| Compound | Space group | Case | Functional | Remark | Isotropic part of the ¹⁷O hyperfine tensor [MHz] | ¹⁷O dipolar hyperfine coupling T (A∥ = a_iso + 2T) [MHz] | ¹⁷O NQCC [MHz] | Asymmetry parameter η | Spin-up minus spin-down electron count in the atom's Voronoi cell [electrons] | net p-electron spin within the atom's projector augmented-wave sphere [electrons] |
|---|---|---|---|---|---|---|---|---|---|---|
| hafnium oxide (HfO2) | Pca21, No. 29 | tantalum replacing hafnium (Ta_Hf), charge -1, spin 1, about C1 symmetry, nucleus: O with 3 Hf at 2.11 to 2.22 Å and 1 Ta at 2.19 Å, 2.19 Å from the atom with the most spin | HSE06 | the electron may be partly the host's own | 0.71 | 2.11 | -1.62 | 0.63 | 0.073 | 0.014 |